InZr₄Sc (C2/m, monoclinic), Nb substitutional on Sc, 1-in-6 replacement by GGA-PBEsol → electronic DOS in a window of about ±0.4 eV centered on the Fermi energy 1.166 states/eV per atom
YAuSi (P63mc), Zr substituting for Y, 1 in 8 by PET-OMat-S (machine-learned potential) → substitutional energy 0.99 eV
SrB₂C₂ (I4/mcm, tetragonal) by PET-OMAD-S (machine-learned potential) → B0 133 GPa
Hg₄CdSeTe₄ (Imm2, orthorhombic), (010) surface, 9.1 Å thick film by HISS → conduction band minimum below the vacuum level 4.15 eV